DFT results

[DFT (PBEsol)] ordered NbS1.5Se0.5, two-dimensional crystal (remark: doubtful): work function φ = 6.0 eV
[r2SCAN+rVV10] TaTeSe, sheet, on the lattice of MoTeSe: work function φ = 5.0 eV